Computed values

[HSE06] O vacancy near the interface of orthorhombic HfO2(100) on amorphous Al2O3, 4.6 Å into the orthorhombic HfO2 from interface 2, at a site bonded to 3 Hf (remark: one site in one model; a metastable level; this method missed its lab check): transition level above valence band of amorphous Al2O3 (-1/-2) = 4.60 eV, transition level below conduction band of amorphous Al2O3 (-1/-2) = 0.84 eV
[r2SCAN] O-vacancy complex with 2 N in place of 2 neighboring O, near the interface between amorphous Al2O3 and the amorphous SiO2 beneath it, 0.6 Å into the amorphous Al2O3 from interface 1 (remark: one site in one model; one charge is only metastable; the glass itself may hold the carrier; a nearby site is lower; a lower state of another sort isn't counted; includes a wider rearrangement of the stack; the same calculation in HSE06 missed its lab check): transition level above valence band of amorphous Al2O3 (+1/0) = -0.14 eV
[HSE06] interstitial O near the interface of amorphous Al2O3 on bixbyite In2O3(001), 2.7 Å into the amorphous Al2O3 from interface 2, bonded to 1 Al + 1 In + 1 O at charge +2, bonded to 3 Al at charge -2 (remark: one site in one model; one charge is only metastable; the defect moves or rebonds away from this site; not converged with the cell's size; its depth differs with its charge; this method missed its lab check): transition level above valence band of amorphous Al2O3 (-1/-2) = 2.29 eV, transition level below conduction band of amorphous Al2O3 (-1/-2) = 3.15 eV